Calculated properties

Task: estimate the r²SCAN+rVV10 result for SiCl₂/hydroxylated α-Al₂O₃(0001), bridging OH density 15.3 nm⁻² (coverage 0.73 per nm², intact).
Answer: distortion energy of the surface on adsorption 0.96 eV, adsorbate deformation energy 0.15 eV, interaction energy of adsorbate and substrate frozen in their adsorbed geometries -2.77 eV, nonlocal correlation contribution to the adsorption energy (dispersion) -0.32 eV, change in zero-point vibrational energy on adsorption 0.05 eV and highest normal-mode wavenumber of the adsorbate in the harmonic approximation 590 cm^-1

Task: estimate the DFT-r2SCAN result for an O atom (bonded to 1 In and 3 Zn; 3.08 Å from the defect) at an O vacancy holding two H (charge +2; as one H on metal and a hydroxyl; the missing O was bonded to 2 Ga and 1 Zn; nearest metals Ga at 1.7 Å, Zn at 1.9 Å, Ga at 2.5 Å, Ga at 3.1 Å and In at 3.5 Å) in amorphous In-Ga-Zn-O (In:Ga:Zn = 1:3:2) (remark: such values missed their lab check; a learned potential made the glass).
Answer: ¹⁷O C_Q 1.94 MHz and EFG asymmetry parameter η 0.42

Task: estimate the HSE06 on r²SCAN geometries result for an O atom (bonded to 1 In and 3 Zn; 3.28 Å from the defect) at an O vacancy holding one H (charge +1; as H on metal; the missing O was bonded to 3 In and 1 Zn; nearest metals Zn at 1.8 Å, In at 2.1 Å, In at 2.4 Å, In at 2.5 Å and Ga at 3.6 Å) in a-InGaZnO₄ (remark: such values missed their lab check; a learned potential made the glass).
Answer: ¹⁷O C_Q 3.40 MHz

Q: What does RPBE on r²SCAN+rVV10 geometries give for an MFM capacitor at V = 0 (film: Pca21 HfO₂ (001), both electrodes: W (110)) (8 cation planes thick, bcc W strained to fit the film, abrupt single-domain model, polarization counted from cubic fluorite) (remark: not checked against measurements)?
A: The out-of-plane electric field E_z inside the film (negative if antiparallel to P) is 1.5 MV/cm.

Task: estimate the r²SCAN+rVV10 result for layered hexagonal phase of AlN with a boron cation fraction of 16.7%, constrained to stay flat (clamped to the wurtzite phase's (0001) plane at 0% biaxial strain, one quasi-random Al40B8N48 cell).
Answer: effective number of nearest neighbors of Al 3.5, average first-shell bond length of Al 1.829 Å, effective number of nearest neighbors of B 2.9, average first-shell bond length of B 1.493 Å, effective number of nearest neighbors of N 2.8 and average first-shell bond length of N 1.711 Å

Task: estimate the harmonic transition-state theory on rev-vdW-DF2 result for the reaction HI* → H* + I* on Al/Ni-terminated NiAl(110) precovered with 10.7 O per nm² (0.94 nm² cell) (remark: this method missed its lab check on clean surfaces' barriers; the surface itself rearranges; an adsorbed state may be short-lived; the saddle is mainly another motion than the bond's breaking).
Answer: log10 k_fwd (s⁻¹) at 200 °C 11.2, log10 k_fwd (s⁻¹) at 300 °C 11.6 and log10 k_fwd (s⁻¹) at 400 °C 11.8

Q: What does rev-vdW-DF2 with HSE06 band edges give for a phosphorus interstitial defect in GaAs (with the pure elements as reservoirs) (remark: a lower state may be missing; not checked against measurements)?
A: The defect formation energy at mid-gap is 3.22 eV and the most stable charge state with the Fermi level at midgap is 1 e.

Task: estimate the r²SCAN+rVV10 result for the reaction Si-O + NH3 → Si-NH2 + H-O of one molecule with one Si-O bond in amorphous carbon-doped silicon oxide (SiCOH) with a methyl/Si molar ratio of unity (represented by Si₂₂C₂₂O₃₃H₆₆) (at one 1.63 Å bond picked as typical, with the attacked Si bonded to 3 O and 1 C, and the leaving O to 2 Si at an angle of 148° to the bond) (remark: this method missed its lab check on reaction energies; the glass is a bond-switching model).
Answer: ΔG_rxn (25 °C, each gas at 1 bar) 1.10 eV, ΔG_rxn (400 °C, each gas at 1 bar) 1.69 eV and ΔG_rxn (900 °C, each gas at 1 bar) 2.43 eV

Task: estimate the r²SCAN+rVV10 result for a full inhibitor layer of aniline (bound by aniline → C6H6N* + ½ H2) on bare cobalt(0001) (1.47 nm² cell, 2.0 molecules per nm²).
Answer: mean d_N-Co at the adsorbate-surface interface 2.08 Å, mean d_C-Co at the adsorbate-surface interface 2.14 Å, mean Bader charge summed over the atoms of a molecule's largest adsorbed fragment -1.03 e and inhibitor-induced change in the dipole moment of the cell, relative to the uninhibited surface, positive if its positive end points away from the surface 1.50 e Å

Q: What does HSE06 ΔSCF on r²SCAN geometries give for a substitutional carbon impurity at the oxygen site paired with a substitutional carbon impurity at the oxygen site in monoclinic ZrO₂ [P2₁/c, No. 14] (charge -2, on the O site with 4 Zr at 2.15 to 2.27 Å and the O site with 3 Zr at 2.05 to 2.16 Å, atom: C with 1 C at 1.52 Å and 4 Zr at 2.14 to 2.73 Å, part of the defect) (remark: such values missed their lab check)?
A: The C 1s core-level shift with respect to the carbon interstitial in the +4 charge state is -10.98 eV.

Task: estimate the RPBE-D3//r²SCAN+rVV10 result for BuOH adsorbed on amorphous Si3N4 with 4.3 NH2 and 4.3 NH per nm² (coverage 0.86 per nm², intact) (remark: not checked against measurements; one small patch, and a learned potential made the glass; the surface is metastable, as it has a lower form).
Answer: E_ads (negative for stable adsorption) -0.98 eV

Task: estimate the DLPNO-CCSD(T)/CBS//B3LYP-D4 plus ωB97M-V/SMD solvation with no outer waters and a literature proton hydration energy result for the aqueous equilibrium [SeO2(OH)2] ⇌ [SeO3(OH)]⁻ + H⁺ (remark: the same calculation in ωB97M-V/SMD missed its lab check; the method's mean absolute error on like measurements is 4.4 log units).
Answer: −log K_a at 25 °C -5.1

Task: estimate the HSE06-D3(BJ)//r²SCAN+rVV10 with a ωB97M-V cluster correction result for the etch step (*Ge)2(*SiH)GeH + CF3(g) → (*Ge)2(*SiH)Ge• + CHF3(g) (CF3• taking H) on Si0.5Ge0.5(100)-(2×1), with one H on each dimer atom (1.22 nm² cell) (remark: r2SCAN+rVV10 missed its lab check on barriers; no saddle was found; one random arrangement of the alloy; semilocal DFT tends to lower or remove radicals' barriers; the barrier from the intact adsorbed state is unknown).
Answer: largest cumulative energy rise from any state to a later one on the reaction and desorption pathway 0.16 eV

Task: estimate the HSE06 on r²SCAN geometries result for a Ga atom (with a share of the trapped electrons; neighbours O at 1.83, 1.86 and 1.89 Å; nearest metal In at 2.70 Å; 4.4 Å from the defect) at interstitial H (charge -1; as a hydroxyl; nearest metals In at 2.6 Å, Ga at 2.6 Å, In at 2.6 Å, Ga at 2.9 Å and Ga at 3.3 Å) in amorphous In-Ga-Zn-O (In:Ga:Zn = 1:2:1) (remark: such values missed their lab check; a learned potential made the glass; metals trap two of the electrons, and in HSE06 such forms are almost never as stable as charge +1; includes a lasting rearrangement of the glass).
Answer: ⁷¹Ga QCC (C_Q) -9.5 MHz and EFG asymmetry parameter η 0.48

Task: estimate the BEEF-vdW on rescaled rev-vdW-DF2 geometries result for the Si-terminated PtSi(011) surface with one Si atom at 1.9 Å depth replaced by F (axes b < a < c) (remark: the same calculation in rev-vdW-DF2 missed its lab check on pure metals; metastable, as a structure with a displaced host atom lies over 1 eV lower).
Answer: E_sub (F from HF(g) − ½H₂(g), Si to Si(s)) 2.70 eV and segregation energy E_seg with respect to the same type of site at a depth of 5.1 Å (negative if this site is favoured) 0.58 eV

Q: What does scalar-relativistic r²SCAN give for a free pair of neutral nickel and palladium atoms (lowest electronic state found, spin-unrestricted)?
A: The ⟨S²⟩ at 0.7 Å is 0.00, the ⟨S²⟩ at 0.8 Å is 0.00, the ⟨S²⟩ at 0.9 Å is 0.00, the ⟨S²⟩ at 1 Å is 0.00, the ⟨S²⟩ at 1.1 Å is 0.30 and the ⟨S²⟩ at 1.2 Å is 0.21.

Task: estimate the r²SCAN+rVV10 + spin-orbit coupling result for an adatom of Au on free-standing monolayer SnSe (puckered) (remark: such values missed their lab check).
Answer: (+1/-1) level relative to the valence band maximum 0.82 eV, (+1/-1) level's depth below the conduction band minimum 0.48 eV and position of the +1/-1 defect transition level relative to E_vac -3.83 eV

Task: estimate the scalar-relativistic Hartree-Fock result for a free pair of neutral helium and technetium atoms (lowest electronic state found, head-on collision, by centre-of-mass energy) (remark: not checked against measurements).
Answer: internuclear separation at closest approach for E = 1 eV 2.027 Å, internuclear separation at closest approach for E = 3 eV 1.545 Å, internuclear separation at closest approach for E = 10 eV 1.171 Å, internuclear separation at closest approach for E = 30 eV 0.897 Å, internuclear separation at closest approach for E = 100 eV 0.636 Å and internuclear separation at closest approach for E = 300 eV 0.4438 Å

Task: estimate the a mean-field microkinetic model on r²SCAN+rVV10//rev-vdW-DF2 (worse than guessing on published processes) result for thermal atomic layer deposition of Mo on Mo(321) from Mo(CO)₆ and H₂, with Mo(CO)₆ dosed first (doses: 10 Pa for 2 s then 100 Pa for 10 s, with 5 s purges) (remark: this model missed its lab check; every site acts as a step edge in the model; the model has no sink for the precursor's carbon, so any that stays limits growth; saturation is unsure, as dense layers rebuild the surface; no growth of Mo, with solid C favoured; that may be false, as this functional puts deposition too far uphill; not yet steady).
Answer: net Mo growth per cycle at 100 °C 0.017 atoms/nm²

Task: estimate the DFT-r2SCAN result for an O atom (bonded to 2 In and 2 Zn at 1.99 to 2.14 Å) in non-crystalline In-Zn oxide of metal composition In:Zn = 1:2 (defect-free, quenched sample 2) (remark: such values missed their lab check; a learned potential made the glass; the sign means little, as η is near 1).
Answer: ¹⁷O C_Q 1.03 MHz and EFG asymmetry parameter η 0.91

Q: What does detailed balance with unit sticking on optB88-vdW//rev-vdW-DF2 give for SiCl₃N(C(CH₃)(NCH(CH₃)₂))(CH(CH₃)₂) on the Co/Si-terminated CoSi₂(110) surface (remark: the same calculation in rev-vdW-DF2 missed its lab check on binding energies; a lower, chelated state may have been missed)?
A: The log10 of the rate constant for desorption in s⁻¹ at 200 °C is 11.1, the log10 of the rate constant for desorption in s⁻¹ at 300 °C is 12.4 and the log10 of the rate constant for desorption in s⁻¹ at 400 °C is 13.2.

Q: What does r²SCAN+rVV10 give for Pca21-phase Hf₀.₅Zr₀.₅O₂ doped with 3.12% La and 3.12% Y (cation-site basis) and containing 1.56% compensating O vacancies (O-site basis) (stress-free, one quasi-random Hf15Zr15LaYO63 cell, single domain, axis 1 the long one and 3 along the polarization as counted from fluorite) (remark: not checked against measurements)?
A: The elastic tensor component C44 is 88 GPa, the elastic tensor component C55 is 86 GPa and the elastic tensor component C66 is 119 GPa.

Task: estimate the DFT-HSE06 result for monoclinic (P21/c) HfO2 with Ti on 12.5% of the cation sites (stress-free, one quasi-random Hf28Ti4O64 cell) (remark: not checked against measurements).
Answer: one third of the trace of the optical dielectric tensor 4.46

Task: estimate the r²SCAN+rVV10 result for the reaction [C2H3O2]* + Hf(NEtMe)4 → NEtMe* + [C2H3O2]Hf(NEtMe)3 (Hf(NEtMe)4 = tetrakis(ethylmethylamido)hafnium) at a full inhibitor layer of acetic acid (bound by AcOH + OH* → C2H3O2* + H2O; 3.4 per nm²) on amorphous SiO2 with 4.1 OH per nm² (1.45 nm² cell) (remark: an unconfirmed saddle; one patch of a glass that a learned potential made; the slab has a lower form).
Answer: Bader partial charge on the reacting Si atom in the transition-state structure 3.27 e, Bader partial charge on the reacting O atom in the transition-state structure -1.34 e, Bader partial charge on the reacting Hf atom in the transition-state structure 2.46 e and Bader partial charge on the reacting N atom in the transition-state structure -1.48 e

Q: What does HSE06-D3(BJ)//r²SCAN+rVV10 with a CCSD(T) cluster correction give for the etch step H(g) → H (on the site's own Si), with the surface's Ge-Si parted (the first reaction of H• near the Si-Si dimer bond of (*Ge)2(*SiH)SiH; Ge in place of two of the site's Si neighbours) on (2×1)-reconstructed Si(100) carrying one H on every dimer atom (1.18 nm² cell) (remark: not checked against measurements)?
A: The energy change from the separated reactants to the product is -1.07 eV.

Task: estimate the LAK + Boltzmann transport with a constant relaxation time result for TaMoN [P4/nmm, No. 129] (r2SCAN structure) (remark: the same calculation in r2SCAN missed its lab check on Hall coefficients for a constant mean free path; the lattice has imaginary phonons at 295 K in one or more functionals; so anisotropic that a polycrystal's value can lie far from the mean).
Answer: ordinary Hall coefficient for B ∥ a and ω_cτ ≪ 1 at 295 K (R_H < 0 for electrons) -1.09 ×10⁻¹⁰ m³/C, normal Hall coefficient at 295 K in a weak magnetic field parallel to c (negative for n-type conduction) -1.22 ×10⁻¹⁰ m³/C and ordinary R_H at 295 K (low-field limit, directional average, negative if electron-like) -1.14 ×10⁻¹⁰ m³/C

Q: What does HSE06 (relaxed in HSE06) give for substitutional Cl at the O site in a-InGaZnO with In:Ga:Zn = 1:1:4 (at an O site originally bonded to Ga at 1.82 Å, Zn at 1.90 Å, Zn at 1.94 Å) (remark: a learned potential made the glass; not checked against measurements; one site in one model)?
A: The incorporation energy of ½Cl₂ into the O vacancy (initial charge 0, final charge +1, Fermi energy at the CBM, negative if exothermic) is -1.91 eV and the incorporation energy of ½Cl₂ into the O vacancy (initial charge +2, final charge +1, Fermi energy at the CBM, negative if exothermic) is -2.62 eV.

Task: estimate the DFT-r2SCAN result for a free-standing 0.84 nm thick (10-10) film of MoP [P-6m2, No. 187] (6 atomic layers, unlike faces with the top one P-terminated, with 9.7 F atoms/nm² adsorbed in an ordered layer on the top face).
Answer: relaxed interlayer distance between layers 1 and 2 from the top 1.028 Å, relaxed interlayer distance between layers 2 and 3 from the top 1.869 Å and relaxed interlayer distance between layers 3 and 4 from the top 0.951 Å

Q: What does r²SCAN + transition-state theory with a kT/h prefactor give for a dangling bond on an As atom back-bonded to one As, one Ga and one In, near the interface between Al₂O₃ and In₀.₅Ga₀.₅As(001) terminated by As (1.4 Å into the In0.5Ga0.5As from interface 2, the lower As-terminated (001) face of In0.5Ga0.5As against Al2O3, total charge 0, reaction: among the atoms of As• + HF, a step that breaks As-H and forms As-H) (remark: one path at one site in one model; a more direct path may be much lower; more than one step, with one saddle converged; the products have a lower arrangement; not checked against measurements)?
A: The log10 k_−1 (k_−1 in s⁻¹, reverse step, ZPE-corrected) at 125 °C is -12.0 and the log10 k_−1 (k_−1 in s⁻¹, reverse step, ZPE-corrected) at 400 °C is -1.6.

Task: estimate the B2GP-PLYP-D3(BJ)//ωB97X-D3(BJ) result for the splitting of a free WF₂Cl₃ molecule into neutral WFCl₃ and F fragments (remark: not checked against measurements).
Answer: D_0 4.61 eV

Q: What does rev-vdW-DF2 give for an adlayer of Me-amd on Ni-terminated δ-Ni2Si(100) (axes b < a < c) (1.57 nm² cell, Me-amd: N,N'-dimethylacetamidinate) (remark: not checked against measurements)?
A: The average formation energy ΔE_form per adsorbed species at 0.6 adsorbates/nm², with gaseous CH₄, NH₃ and H₂ as references is 2.86 eV, the average formation energy ΔE_form per adsorbed species at 1.3 adsorbates/nm², with gaseous CH₄, NH₃ and H₂ as references is 2.85 eV, the average formation energy ΔE_form per adsorbed species at 1.9 adsorbates/nm², with gaseous CH₄, NH₃ and H₂ as references is 2.86 eV, the average formation energy ΔE_form per adsorbed species at 2.5 adsorbates/nm², with gaseous CH₄, NH₃ and H₂ as references is 2.86 eV, the average formation energy ΔE_form per adsorbed species at 3.2 adsorbates/nm², with gaseous CH₄, NH₃ and H₂ as references is 2.96 eV and the average formation energy ΔE_form per adsorbed species at 3.8 adsorbates/nm², with gaseous CH₄, NH₃ and H₂ as references is 3.07 eV.

Task: estimate the r²SCAN+rVV10 result for the reaction Hf(MeCp)2Me(OMe) → Hf(MeCp)2(OMe)* + Me* (Hf(MeCp)2Me(OMe) = methoxo(methyl)bis(methylcyclopentadienyl)hafnium) at a full inhibitor layer of trimethoxy(propyl)silane (bound by Si(nPr)(OMe)3 → SiC6H15O3* + ½ H2; 1.9 per nm²) on bare Ru(0001) (1.57 nm² cell) (remark: an unconfirmed saddle).
Answer: Bader partial charge on the reacting Ru atom in the transition-state structure 0.06 e, Bader partial charge on the reacting Hf atom in the transition-state structure 2.16 e and Bader partial charge on the reacting C atom in the transition-state structure -0.40 e